Computed values

crystal; space group; functional; volume [Å³/atom]
PbRbAsO4; P2_1/m; r²SCAN; 19.5
CrRh3Pt2; Cmmm; r²SCAN; 14.1
MoSr2BaN4; Pmn2_1; r²SCAN; 20.2
VZrKO5; C2/c; r²SCAN; 14.9
LiBi(BO3)2; R-3; r²SCAN; 10.2
GaMg2SbO6; R3; r²SCAN; 10.4
UPa3K4Te8; R-3m; r2SCAN+rVV10; 35.5
Ta3La2Si4; P2_1/c; r²SCAN; 19.2
Mg2Pt3As; R-3m; r²SCAN; 16.8
RhMnNb6; I4/mmm; r²SCAN; 16.9
AlCuFe2; I4/mmm; r²SCAN; 12.2
SrBiC2O6; C2/c; r²SCAN; 13.5
La2Cu2P3; C2/m; r²SCAN; 20.3
V2TiNa2O6; C2/m; r2SCAN+U; 11.4
Al8Ga2Cr; C2/m; r²SCAN; 15.7
AlGaLa2Br2; P3m1; r2SCAN+rVV10; 29.6
MgMn8Si10O30; P1; r2SCAN+U; 11.6
ThCeKTe6; Amm2; r2SCAN+rVV10; 35.5
C36H34O4; P-1; r2SCAN+rVV10; 8.7
TmHo2Cs3Te6; C2/m; r2SCAN+rVV10; 38.1
La3Pd4Ga2; C2/m; r²SCAN; 22.2
SnY12Si4S28; P1; r²SCAN; 21.4
ZrNp2K3S6; C2/m; r2SCAN+rVV10; 25.4
Zn3Pd4Sc; R-3m; r²SCAN; 14.8
PdRh2Ge2; P4/mbm; r²SCAN; 14.5
V2MgCuO7; P2/c; r²SCAN; 12.3
OsK5O6; C2/m; r²SCAN; 16.5
KNaTiF6; P312; r²SCAN; 16.4
GaZn5Sr2; Cmcm; r²SCAN; 21.5
Mo2W4VNb; P-4m2; r²SCAN; 15.7
La6SCl8; R-3; r2SCAN+rVV10; 27.5
RhOsLa4Cl2; P2/m; r2SCAN+rVV10; 27.6